| Formula | Space group | Functional | Shear modulus (Hill average) [GPa] | Young's modulus (Hill average) [GPa] | Elastic constant C11 [GPa] | Elastic constant C12 [GPa] | Elastic constant C44 [GPa] | Poisson's ratio (Hill average) |
|---|---|---|---|---|---|---|---|---|
| Heusler HfPd2Al | Fm-3m | PET-OMAD-S (machine-learned potential) | 24.01 | 68.57 | 186.0 | 144.2 | 26.32 | 0.428 |